Computed values

Compound, Space group, Functional, EFG Vzz (Ti) [×10²¹ V/m²], η of the EFG at Ti, Magnitude of the Ti quadrupole coupling constant [MHz], Highest zero-field quadrupole resonance frequency of the Ti nuclei [MHz]
TiCu₆Zn₆, #71, r²SCAN, 1.37, 0.92, 8.16, 1.59